First-principles data

Compound; Space group; Method; Lowest plasma frequency of any direction [eV]; Highest plasma frequency of any direction [eV]; Plasma frequency along a [eV]; Plasma frequency along b [eV]; Plasma frequency along c [eV]; Root-mean-square Fermi velocity [10⁵ m/s]
half-Heusler MgNiSb; F-43m; r2SCAN; 5.92; 5.92; 5.92; 5.92; 5.92; 7.22
rhombohedral Cu8 Li1 Mg3; R3m; r2SCAN; 5.43; 6.14; 5.43; 5.43; 6.14; 7.17